Simulation summary

At the HISS level, nitrogen vacancy (V_N) in the vicinity of the Si₃N₄/Si(001) interface (interface 1, depth 3.2 Å into a-Si₃N₄, 3 silicon neighbors) (remark: one site in one model; a metastable level in HSE06; the same calculation in HSE06 missed its lab check) shows an E(+1/0) − EV, with EV of Si of 0.83 eV.